First-principles data

## gaseous La(NH2)2⁻, singlet, anion of: diamidolanthanum
PBE0-D3(BJ)//ωB97X-D3(BJ) results
singlet–triplet electronic energy gap (ET − ES): 0.36 eV

## hexagonal vanadium disilicide (VSi2) [P6_222], (20-21)-oriented surface, outer planes as cut: VSi2/VSi2/Si/VSi at depths of 0.0/0.6/1.2/1.3 Å
RPBE//rev-vdW-DF2 results
remark: not checked against measurements
surface energy γ: 2.16 J/m^2